{"compound": "monoclinic HfO2", "system": "(H_{i} + In_{Hf}) complex, charge -1, spin 1/2, about C1 symmetry, nucleus: Hf with 7 O at 2.10 to 2.24 Å and 1 H at 2.38 Å, with the most spin", "method": "HSE06", "remark": "hardly checked against measurements for such a metal; this charge is never the stable one; the orbital term is left out, and may be large; the isotropic part lacks core polarization", "smallest-magnitude principal value of the ¹⁷⁷Hf hyperfine tensor [MHz]": -0.47, "¹⁷⁷Hf principal hyperfine coupling constant (middle by magnitude) [MHz]": -18.2, "principal component of A(¹⁷⁷Hf) with the largest absolute value [MHz]": -26.8}
{"compound": "HfO4Zr", "space_group": "Pc", "system": "(Y_{Hf} + N_{O}) complex, polar orthorhombic phase, Hf and Zr in alternate (001) planes, charge +3, spin 1/2, on the O site with 2 Hf and 1 Zr at a mean 2.11 Å, about C1 symmetry, nucleus: Hf with 7 O at 2.07 to 2.34 Å, 3.19 Å from the atom with the most spin", "method": "HSE06", "remark": "the isotropic part lacks core polarization", "smallest-magnitude principal value of the ¹⁷⁷Hf hyperfine tensor [MHz]": 19.2, "¹⁷⁷Hf principal hyperfine coupling constant (middle by magnitude) [MHz]": 19.4, "principal component of A(¹⁷⁷Hf) with the largest absolute value [MHz]": 27.6}